First-principles data

According to HSEsol, SnB2TiS6 in R-3 (+0.5% biaxial strain in the (0001) plane) has a computed energy band gap of 0.81 eV.